Computed values

Crystal; System; Functional; Remark; (+4/+3) charge transition level above the VBM of amorphous HfO2 [eV]
an O vacancy with added N near the interface of amorphous HfO2 on amorphous SiO2; 2.0 Å into the amorphous HfO2 from interface 1; TASK; "one site in one model; the passivant doesn't stay bonded at the defect; a nearby site is lower; a lower state of another sort isn't counted; includes a wider rearrangement of the stack; the same calculation in HSE06 missed its lab check"; 1.01